formula, case, functional, remark, neutral HfCl4 removal energy at frozen geometry [eV]
"reconstructed bare m-HfO2 (001), with O swapped for 2 Cl at 5.7 nm⁻²", "recoil ejection of HfCl4 from the surface, kick along the outward normal to the group HfCl4 as a whole with ligands that it shared with its neighbours, which has 2 Hf-O and 3 Cl-Hf bonds to the surface and whose Hf lies 2.26 Å below the highest atom, 1.06 nm² cell at 0 K", HSE06 on r2SCAN geometries, not checked against measurements, 8.29